- Ge in Fd-3m, no. 227, As_Ge at a Lomer edge dislocation, Burgers vector 1/2⟨110⟩, line along ⟨110⟩, glide plane (001), core structure: 5/7 ring, one defect per 16.1 Å of line: r2SCAN (remark: the crystal between the cell's cores is strongly sheared) nearest-neighbor distance of As in bulk, q = +1 2.50 Å, Löwdin charge of As in the bulk, charge state +1 0.08 e